According to DFT (r2SCAN), Si solute at the (202̄1)[12̄10] STGB in hcp Ru (solute concentration per unit boundary area: 1.39 nm⁻²) (remark: this method missed its lab check) has a segregation energy at the most stable site, relative to the most stable site in bulk Ru (negative = bound) of -0.66 eV.